DFT results

When an ordered monolayer of the amine C18H39N (R-NH2 → RNH2*, R = octadecyl) on bare Cu(111) (3.64 molecules per nm², 1 per cell) is calculated with rev-vdW-DF2 (remark: not checked against measurements), the reaction energy per molecule (from the uncoated surface and the gas, negative if favourable) is -2.05 eV, the reaction energy per area (from the uncoated surface and the gas, negative if favourable) is -7.5 eV/nm² and the work function of the uncoated surface is 5.07 eV.
We ran HSE06-D3(BJ)//r2SCAN+rVV10 on the etch step (*N)3Si(NH2) + HF(g) → (*N)2SiF(NH2) + *NH (HF breaking the Si-N back bond, with a neighbouring group of the surface as the proton's relay) on amorphous Si3N4 functionalized with NH2 (4.3/nm²) and NH (4.3/nm²) (reaction site: Si, initial bonds to N: 1.73, 1.73, 1.79 and 1.79 Å, bond broken: 1.79 Å, cell area: 1.16 nm²) (remark: one patch of a glass that a learned potential made; one site of one small amorphous model; the surface is metastable, as it has a lower form) and found that its calculated gap of the thin slab with its surface states (before the step) is 4.34 eV, its highest occupied level of the slab (before the step, relative to vacuum) is -5.17 eV and its lowest unoccupied level of the slab (before the step, relative to vacuum) is -0.83 eV.
We ran rev-vdW-DF2 on the dissociation of adsorbed CNH into adsorbed CN and H on W(110) (remark: this method missed its lab check) and found that its activation barrier from the adsorbed reactant is 0.99 eV.
We ran r2SCAN+rVV10 on a gain peak (mostly the Si-H stretch of SiH bonded to Si) in the infrared difference spectrum (after less before, reacting groups only, field normal to the surface, 20 cm-1 line width) of the step SiH2CH3* → SiH* + CH4(g) (at two bonded surface atoms (Si-SiH2CH3 and Si-H)) on otherwise H-covered Si(110) (1.3 nm² cell) (remark: not checked against measurements; this method's intensities are noisy on Si and Ge, and weak ones by twofold or more; the product may have lower forms) and found that its infrared intensity gained (per cell, as that of one line of the same height) is 4.8 km/mol.
When an O atom (bonded to H, and to Ti of the surface) of intact adsorbed OH on bare C54-phase TiSi2(001) (θ = 0.64 nm⁻²) is calculated with r2SCAN ΔSCF on r2SCAN+rVV10 geometries (remark: its lab check passed, but had no case like this; the thin slab distorts; the surface is metastable, as it has a lower form), the core-level O 1s binding energy (from the Fermi level, calibrated to one measured line) is 530.95 eV.
We ran PBEsol (partly with r2SCAN force constants) + T-matrix and Boltzmann transport on an iron substitutional on gallium in rhombohedral ZnInGaO4 in R3m, no. 160 (ordered structure, neutral defect, 5 unpaired electrons, defect concentration 1 × 10²⁰ cm⁻³, directionally averaged) (remark: the same calculation in r2SCAN missed its lab check; leaves out scattering by the defect's spin or reorientation; the real, disordered material conducts heat much less well) and found that its lattice thermal conductivity at 300 K (with only the defect's mass change) is 23.1 W/(m K) and its lattice thermal conductivity at 300 K (with only the defect's force-constant change) is 23.0 W/(m K).
When an interstitial tungsten atom in 4H-SiC in P6_3mc, no. 186 (4H polytype, charge +3, spin 1/2, about Cs symmetry, nucleus: Si with 4 C at 1.83 to 1.99 Å and 1 W at 2.50 Å, 2.5 Å from the atom with the most spin, mean of 2 alike) is calculated with HSE06 (remark: the isotropic part lacks core polarization), the principal ²⁹Si hyperfine value (smallest in size) is 11.5 MHz, the principal ²⁹Si hyperfine value (middle in size) is 14.2 MHz and the principal ²⁹Si hyperfine value (largest in size) is 15.6 MHz.
We ran r2SCAN on CaF2 in Fm-3m (fluorite-type structure, in tension along [111], other stresses relaxed) and found that its true tensile stress (at 1% tensile strain) is 0.90 GPa, its true tensile stress (at 2.5% tensile strain) is 2.15 GPa, its true tensile stress (at 5% tensile strain) is 3.92 GPa, its true tensile stress (at 7.5% tensile strain) is 5.20 GPa and its true tensile stress (at 10% tensile strain) is 6.12 GPa.